Calculated properties

Compound	Symmetry	Method	Volume [Å³ per atom]
Sn₂HfO₆	P3̄1m	r²SCAN+D3(BJ)	12.0
AlNb₂W	P4/mmm	optB88-vdW	17.1